Simulation summary

According to rev-vdW-DF2, InSc2YP [P4/mmm] has an electronic density of states near the Fermi level (within about 0.4 eV) of 0.513 states/eV per atom.